Simulation summary

Calculations on orthorhombic SrCaZr2O6 (Imm2) (on the lattice of SrCaTi2O6) with HSE yield a lowest optical phonon frequency at Γ (imaginary shown as negative) of -91.43 cm-1.
Calculations on tetragonal Ba2CaAl (P4/mmm) with OFR2 yield a calculated band gap of 0.00 eV.
Calculations on Y3CuAl3Ge2 (P-62m) with r²SCAN yield a formation enthalpy of -0.74 eV atom⁻¹.
With HSE, we obtain for trigonal Sc2InAlN4 (P3m1) (on the lattice of Sc2GaAlN4) (remark: without LO-TO splitting) a highest phonon wavenumber at q = 0 (without LO–TO splitting) of 823 cm-1.
With r²SCAN, we obtain for RbAlC2O6 (R-3) a calculated band gap of 5.34 eV.
With r2SCAN+rVV10, we obtain for Ag4BC (P4/mmm) a D(E) averaged from about 0.4 eV below to about 0.4 eV above EF of 0.455 states/eV per atom.
With HSE, we obtain for orthorhombic HfMoGe (Pnma) an average volume per atom of 17.0 Å^3/atom.
Calculations on Mg5SSeTe3 (R3m) with GGA-PBEsol yield an electron effective mass of 0.20 mₑ.
With r²SCAN, we obtain for trigonal Hf2TiGeC4 (P3m1) a formation enthalpy of -0.22 eV atom⁻¹.
With HSE, we obtain for tetragonal TiNbMoSi5 (P4/mmm) a lowest optical phonon frequency at Γ (imaginary shown as negative) of -125.2 cm-1.
With optB88-vdW, we obtain for LiHg2TlS4 (I-42m) an average volume per atom of 25.8 Å^3/atom.
Calculations on Fe3Ga (Immm) (+2% uniaxial strain along [010], other dimensions held) with PBEsol+DMFT yield a largest paramagnetic-state d-shell local moment at long times of 1.857 μ_B and an instantaneous d-shell moment (maximum over sites) of 2.376 μ_B.
Calculations on orthorhombic W2TaNbC4 (Pmmm) with AM05 yield a calculated band gap of 0.00 eV.
Calculations on orthorhombic Zr2VN3 (Immm) with MACE-MPA-0 (machine-learned potential) yield a lowest optical phonon frequency at Γ (imaginary shown as negative) of 92.45 cm-1.
Calculations on rhombohedral ordered Ga0.5Al0.5N (R-3m) with GGA-PBEsol yield an average volume per atom of 8.9 Å^3/atom.
Calculations on trigonal TiNb2Mo2N5 (P3m1) with GGA-PBEsol yield a lowest optical phonon frequency at Γ (imaginary shown as negative) of 105.5 cm-1, a phonon contribution to the basal-plane electrical resistivity at 300 K of 50.99 μΩ-cm, a phonon-limited resistivity along the c axis at 300 K of 241.5 μΩ-cm, a total EPC strength λ of 0.501 and an electronic mean free path at T = 300 K of 4.511 nm.
Calculations on Mg5AsP7 (Cm) with DFT-LDA (remark: doubtful: it includes the strain energy of another functional's geometry) yield a formation enthalpy of -0.42 eV atom⁻¹.
With PET-OMat-S (machine-learned potential), we obtain for rhombohedral Ir4Co (R-3m) an average volume per atom of 13.9 Å^3/atom.
With r2SCAN+rVV10, we obtain for rhombohedral Si2Br (R-3m) (on the lattice of Si2Cl) a mean distance to the closest neighbouring atom of 2.250 Å and a mean first-shell distance ⟨R⟩ for the Br site of 2.213 Å.
Calculations on RbKAg2Te2 (P-3m1) with r²SCAN yield a calculated smallest direct gap of 0.910 eV.
With DFT-LDA, we obtain for HfZrPtS6 (P3m1) a C13 of 20.17 GPa, a C33 of 60.49 GPa, a C44 of 24.19 GPa and a Poisson's ratio (Hill) of 0.216.
Calculations on orthorhombic Zn2HgSTe2 (Imm2) with HSE yield an average volume per atom of 27.8 Å^3/atom.
With rMS-RPBEl, we obtain for tetragonal NbZn2Si (P4/mmm) a formation enthalpy of -0.14 eV atom⁻¹.
Calculations on monoclinic YK2BiSeS3 (Pm) (on the lattice of YTl2BiSeS3) with GGA-PBEsol yield a calculated band gap of 2.04 eV.